Y6In3O2 [I4/mmm], +0.8% biaxial strain in the (001) plane | MACE-MPA-0 (machine-learned potential) | mean atomic volume 25.1 Å^3/atom
InCuAg₂ [#156], P = 16 GPa | WC | mean atomic volume 15.3 Å^3/atom